Within optB88-vdW//rev-vdW-DF2, the decomposition of *HCOOH to *HCO and *OH on CO-modified Mo(321) (CO coverage 9.0 nm⁻²) (cell cross-section 1.11 nm^2) (remark: the same calculation in rev-vdW-DF2 missed its lab check on clean surfaces' barriers; the layer has a lower arrangement that the search missed; the barrier may be too high, as the path starts above the reactants' lowest state; the layer rearranges into a higher form than its reference, and a lower one may exist; the search may have missed a lower arrangement of the layer) is found to have an E$_{TS}$(covered) − E$_{TS}$(clean), both relative to the gas phase of 0.55 eV.

Within HSE06 on r2SCAN geometries, an O atom (bonded to 2 In and 2 Zn; 3.11 Å from the defect) at an O vacancy holding one H (charge -1; as H on metal; the missing O was bonded to 2 In and 2 Zn; nearest metals Zn at 1.9 Å, In at 2.1 Å, Zn at 2.7 Å, In at 3.0 Å and Ga at 3.2 Å) in amorphous multicomponent oxide with In, Ga and Zn cations in a mole ratio of 1:1:2 (remark: such values missed their lab check; a learned potential made the glass; metals trap two of the electrons, and in HSE06 such forms are almost never as stable as charge +1) is found to have a ¹⁷O quadrupolar coupling constant C_Q of 1.61 MHz.

Substitutional zinc on the hafnium site (ZnHf) in HfO$_4$Si (I4$_1$/amd) (spin magnetic moments of 1 and 0 μB in charge states +1 and 0, respectively) was studied in HSE06 (remark: the same atoms are lower as another defect; such energies were too low in their lab check), where its vertical emission energy for radiative electron capture at charge state +1 equals 5.33 eV and its Franck-Condon photoionization energy for hole release from charge +1 equals 1.91 eV.

a 3-atom Bi cluster on Ru(0001) covered by a full monolayer of H in fcc hollow sites (most stable structure located, not reacted with the substrate) was studied in r2SCAN+rVV10 (remark: this method missed its lab check; includes the adatoms' reaction with the surface's H), where its −E$_{form}$ per atom of the adsorbed cluster, relative to isolated adatoms (positive = stable) equals -0.10 eV and its E_(N−1) + E$_1$ − E$_N$ (adsorbed clusters and isolated adatom) equals -0.20 eV.

Within RPBE on rescaled r2SCAN geometries, an unsupported nanowire of diameter 0.47 nm with its axis along [100], made of Al$_3$Hf (I4/mmm) (tI8 D0₂₂ lattice, 4 atoms per period along the axis, as Al$_3$Hf) (remark: functionals differ widely on its moments; another spin state competes) is found to have a largest local magnetic moment on any atom of 0.00 μ_B.

an extra P atom in amorphous Ni50Ta50 (relaxed from the largest voids, mean over sites) was studied in RPBE on r2SCAN geometries (remark: the same calculation in r2SCAN missed its lab check; a learned potential made the glass; single hops understate the barrier to diffusion), where its migration barrier of the lowest-energy single hop, relative to its starting site equals 1.12 eV.

Within r2SCAN, a Zn atom (bonded to 5 O; 3.09 Å from the defect) at an O vacancy (charge 0; the missing O was bonded to 2 Ga; nearest metals Ga at 1.7 Å, Ga at 1.7 Å, Zn at 2.7 Å, Ga at 2.9 Å and Zn at 3.1 Å) in amorphous In-Ga-Zn oxide (In:Ga:Zn = 1:4:1) (remark: not checked against measurements; a learned potential made the glass; with the core hole its sign may differ) is found to have a Zn 1s BE shift (initial state only) vs. mean Zn BE of the defect-free film of -0.36 eV and a Zn 1s binding energy shift in the initial-state approximation, relative to the same atom without the defect of 0.19 eV.

CH$_3$CH$_2$C on Ir(100) was studied in rev-vdW-DF2 (remark: this method missed its lab check), where its E$_f$ (vs. CH$_4$(g), H$_2$(g)) equals 1.12 eV.

Within PBEsol ΔSCF on r2SCAN geometries, Au on Zr's site in monoclinic ZrO2 (P21/c) (charge -1, atom: O with 1 Au at 1.96 Å and 2 Zr at 2.05 to 2.22 Å, 2.0 Å from the defect) (remark: such values missed their lab check) is found to have an O 1s BE shift referenced to the same crystallographic site in the pristine host of 0.20 eV and an O 1s XPS chemical shift vs. the mean of all oxygen sites in the defect-free crystal of -0.02 eV.

Within DD-PBE0 on HSE06 geometries, a germanium substitutional next to a vacancy (GeC–VC) in C (Fd$\bar{3}$m) (charge 0, spin 1, about D3d symmetry, nucleus: C with 4 C at 1.53 to 1.55 Å, 2.44 Å from the atom with the most spin, mean of 12 alike) is found to have an A$_{iso}$(¹³C) of 4.49 MHz, a dipolar ¹³C hyperfine coupling constant T (A∥ = a$_{iso}$ + 2T) of 1.29 MHz and a N↑ − N↓ in the atom's Voronoi cell of 0.017 electrons.

Within r2SCAN+rVV10, a 2-atom Bi cluster on bare InP(110) (lowest heaped or upright form) is found to have a d$_{min}$(Bi-Bi) in the cluster of 2.93 Å, a d$_{min}$ to surface P of 2.72 Å, an overall charge state of the cluster from Bader charge analysis of 0.09 e, a Σm_Hirshfeld over the cluster atoms (spin only) of 1.8 μ_B and an energy to detach the cluster from the support with its shape held frozen (positive if bound) of 1.35 eV.

Within r2SCAN, an O vacancy near the interface of HfO2 on GaN(0001) (3.9 Å into the amorphous HfO2 from interface 2, the N face, (000-1), of GaN against HfO2, at a site bonded to 4 Hf, Fermi level at the VBM of GaN, against O2 molecules) (remark: one site in one model; the defect moves or rebonds away from this site; a lower structure may be missing; not checked against measurements) is found to have an E$_{form}$(q = +2) of 0.55 eV.

Within HSE06, a silver substitutional next to hydrogen in an interstitial position (Ag$_{\mathrm{Si}}$–H$_{\mathrm{i}}$) in diamond cubic Si (charge 0, spin 1, about C3v symmetry, nucleus: Si with 4 Si at 2.35 to 2.36 Å, 5.8 Å from the atom with the most spin, mean of 6 alike) (remark: not fully relaxed; the isotropic part lacks core polarization) is found to have a weakest principal silicon-29 hyperfine coupling of -2.90 MHz, a ²⁹Si hyperfine parameter A$_2$ (principal values ordered by magnitude) of -3.02 MHz and a largest-magnitude principal value of the ²⁹Si hyperfine tensor of -6.00 MHz.

the Ru(0001)/w-Al$_{0.67}$Sc$_{0.33}$N(0001)/Ru(0001) junction in short circuit (8 cation planes thick, ordered alloy with zigzag chains of the rarer cation, hcp Ru strained to fit the film, abrupt single-domain model, with 1/3 N removed for each outermost cation at its top interface, polarized toward the top interface, planes counted from the interface that the polarization points away from) was studied in r2SCAN+rVV10 (remark: not checked against measurements), where its out-of-plane polar off-centering of cations relative to anions in cation plane 1 equals 0.48 Å, its out-of-plane polar off-centering of cations relative to anions in cation plane 2 equals 0.48 Å, its out-of-plane polar off-centering of cations relative to anions in cation plane 3 equals 0.49 Å, its out-of-plane polar off-centering of cations relative to anions in cation plane 4 equals 0.49 Å, its out-of-plane polar off-centering of cations relative to anions in cation plane 5 equals 0.49 Å and its out-of-plane polar off-centering of cations relative to anions in cation plane 6 equals 0.49 Å.

The reaction Ga-O + NH3 → Ga-NH2 + H-O of one molecule with one Ga-O bond in amorphous InGaZnO4 (at one 1.91 Å bond picked for a low transition state, with the attacked Ga bonded to 5 O, and the leaving O to 2 Ga and 1 In at angles of 104° and 105° to the bond) was studied in transition-state theory on r2SCAN+rVV10 (remark: not checked against measurements; a learned potential made the glass; other bonds change too; includes the molecule's move from another atom, where it may react more easily; rough, as the saddle's unstable mode wasn't resolved; no tunnelling or back reaction), where its log10 of the pre-exponential factor in s⁻¹ at 25 °C, including the zero-point contribution equals 13.4, its log10 of the pre-exponential factor in s⁻¹ at 400 °C, including the zero-point contribution equals 13.1 and its log10 of the pre-exponential factor in s⁻¹ at 900 °C, including the zero-point contribution equals 13.1.

Dissolved Os in MoC (P-6m2) (rich limits set by the pure elements or spontaneous vacancies, ignoring other compounds) was studied in r2SCAN (remark: this method missed its lab check; this route is in doubt), where its activation energy for C-vacancy-mediated diffusion at equilibrium under Mo-rich conditions, referenced to the most stable site equals 9.79 eV and its equilibrium activation energy Q for diffusion via C vacancies in the C-rich limit, measured from its lowest-energy site equals 11.07 eV.

Within r2SCAN, interstitial Na at the threading screw (c-type) dislocation in ZnO (P63mc) (Burgers vector [0001], line along [0001], lowest core structure found, one defect per 10.4 Å of line) (remark: this method missed its lab check in Si; the core shifts or is rebuilt, so it depends on the defects' spacing) is found to have a defect–dislocation binding energy for q = +1, positive for attraction of 2.01 eV.

Zr(CH3C(CH2)CH3)Cl3 adsorbed on Al-terminated D023-ZrAl3(110) was studied in optB88-vdW//rev-vdW-DF2 (remark: the same calculation in rev-vdW-DF2 missed its lab check), where its formation energy relative to Zr(s), CH$_4$(g), HCl(g) and H$_2$(g) equals -3.98 eV.

The reaction Si-O + NH3 → Si-NH2 + H-O of one molecule with one Si-O bond in borosilicate glass with an atomic ratio B:Si = 4:15 (modeled as Si$_{30}$B$_8$O$_{72}$) (at one 1.62 Å bond picked for a low transition state, with the attacked Si bonded to 4 O, and the leaving O to 1 B and 1 Si at an angle of 126° to the bond, before the molecule comes) was studied in r2SCAN+rVV10 (remark: the glass is a bond-switching model), where its net charge on the attacked Si by Bader partitioning equals 3.27 e and its atoms-in-molecules (AIM) net charge of the leaving oxygen equals -1.62 e.

a near-interface N dangling bond back-bonded to two Ga and one Al for Si$_3$N$_4$ on polar Al$_{0.25}$Ga$_{0.75}$N faces (0.8 Å into the Al0.25Ga0.75N from interface 2, the N face, (000-1), of Al0.25Ga0.75N against Si3N4, total charge 0, reaction: N• + H2 → N-H + H) was studied in HSE06 (remark: one path at one site in one model; not checked against measurements), where its reaction energy for infinitely separated reactants and products equals -0.34 eV.

A Si atom (bonded to 2 H and 2 Cl) of intact adsorbed SiH2Cl2 on clean β-Si$_3$N$_4$(10$\bar{1}$0) surface (adsorbed at an areal density of 0.76/nm²) was studied in r2SCAN on r2SCAN+rVV10 geometries (remark: at best metastable, as a reacted form is lower), where its Si Bader charge (ground state) equals 2.62 e, its Bader atomic charge q(Si) in the core-hole final state, hole charge counted equals 1.70 e and its ΔN$_{Bader}$ of the adsorbate (core-hole state minus ground state, overestimates charge transfer) equals 0.30.

the aqueous cleavage of the Si-Si bond of SiF3-SiH2CH3 (a cluster model of carbon-doped silicon) by F⁻ (3 added explicit waters, c(etchant) = 1 mol/L, along the associative path) was studied in ωB97M-V/SMD//B3LYP-D4 (remark: this method missed its lab check), where its Gibbs free energy barrier at 25 °C (largest rise from the reactants or any preceding minimum) equals 99.8 kJ mol⁻¹, its log₁₀(k$_{TST}$/s⁻¹) per bond (25 °C, [etchant] = 1 M) equals -4.7 and its decimal logarithm of the second-order Eyring rate coefficient per bond in dm³ mol⁻¹ s⁻¹ at 25 °C and infinite dilution equals -1.7.

Within r2SCAN, Nb on Ti's site in TiB2 (P6/mmm) (remark: not checked against measurements; may not be converged with the cell's size) is found to have a dissolution energy of Nb with elemental bulk Nb and Ti as reference states of 0.84 eV.

Within PBEsol on HSE06 geometries, substitutional scandium on the gallium site next to a gallium-site vacancy (ScGa–VGa) in wurtzite GaN (P6$_3$mc) (0 charge state, S = 3/2, symmetry close to Cs) is found to have a sum of Ga atomic spin populations of 0.01 electrons, a sum of N atomic spin populations of 2.98 electrons and a sum of Sc atomic spin populations of 0.01 electrons.

Al substituting for Mo at the coincidence interface of tetragonal MoSi2(110) with N-terminated TiN(111) (one solute atom per 0.71 nm², matched at 4:9 surface cells, rotated by 0.1°, TiN strained by 0.9% and 0.6%) was studied in RPBE (remark: the same calculation in r2SCAN missed its lab check; an idealized interface, with no sites tried inside the TiN; a lower, rearranged form isn't counted; the fracture surfaces are metastable), where its Rice-Wang change in work of separation per solute atom, solute on the MoSi$_2$ fracture surface (negative if embrittling) equals -1.11 eV.

An arsenic-site vacancy next to hydrogen in an interstitial position (V$_{\mathrm{As}}$–H$_{\mathrm{i}}$) in cubic AsGa (spin magnetic moments of 1 and 0 μB in charge states +1 and 0, respectively) was studied in r2SCAN + one-dimensional multiphonon theory with HSE06 coupling (remark: one charge is never the lowest (negative U); one vibration describes it poorly; from an extrapolated curve; such values missed their lab check badly, and real capture can be far faster), where its direct nonradiative multiphonon hole capture cross section at room temperature, initial charge state 0 equals 4.2e-17 cm².

Al on Mg's site in MgZnO2 (Pmc21) (an ordered alloy) was studied in HSE06, where its minimum Al–O interatomic distance in charge state +1 equals 1.79 Å and its displacement of Al from the lattice site in charge state +1 equals 0.02 Å.

an extra Au atom in amorphous Si3N4 (charge 0, mean over cells' lowest sites) was studied in DD-PBE0 on r2SCAN geometries (remark: not checked against measurements; a learned potential made the glass; the guest binds to a flaw of the glass in some cells), where its solution energy referenced to the isolated Au atom equals -0.38 eV.

An O atom (bonded to 4 In; 2.99 Å from the defect) at an O vacancy holding one H (charge +1; as H on metal; the missing O was bonded to 4 In and 1 Zn; nearest metals Zn at 2.1 Å, In at 2.3 Å, In at 2.3 Å, In at 2.5 Å and In at 2.7 Å) in amorphous In-Zn oxide (In:Zn = 2:1) was studied in r2SCAN (remark: not checked against measurements; a learned potential made the glass; without the cell's charged background, about 0.2 eV higher per unit of positive charge; with the core hole its sign may differ), where its O 1s BE shift (initial state only) vs. mean O BE of the defect-free film equals 0.37 eV and its O 1s binding energy shift in the initial-state approximation, relative to the same atom without the defect equals 0.03 eV.

A surface Al atom (bonded to 9 Al, and to Ni of the adsorbate; 0.1 Å above the adsorbate-free surface's top heavy atom; one of 3 alike) beside the adsorbed product of the step Ni(CO)4 → Ni(CO)3* + CO* on adsorbate-free Al(111) (adsorbed at an areal density of 0.91/nm²) was studied in r2SCAN ΔSCF on r2SCAN+rVV10 geometries (remark: its lab check passed, but had no case like this; the product may have lower forms), where its Al 2p3/2 binding energy (referenced to the Fermi level, calibrated to one measured line) equals 72.81 eV, its XPS chemical shift of Al 2p3/2 from the substrate component equals 0.16 eV, its Al 2p3/2 CLS in the initial-state approximation, relative to the substrate peak equals 0.19 eV and its Al 2p3/2 final-state shift vs. the substrate line equals -0.03 eV.

the reactant complex of the gas-phase protolysis Rh(CH2CHCH2)3 + CH3C(O)OH → Rh(CH2CHCH2)2(CH3C(O)O) + CH3CHCH2 (calculated as a singlet) was studied in PBE0-D3(BJ)//ωB97X-D3(BJ) (remark: not checked against measurements), where its ΔH_298 with respect to the isolated reactants equals -29.0 kJ mol⁻¹.

Within PBE0-D3(BJ)//ωB97X-D3(BJ), gaseous MgCpPh (name: (cyclopentadienyl)(phenyl)magnesium) (remark: not checked against measurements) is found to have a vertical ionization potential of 8.24 eV, an adiabatic ionization potential of 7.67 eV, an adiabatic electron affinity E$_{ea}$ of 0.18 eV and a vertical detachment energy of the anion of 0.78 eV.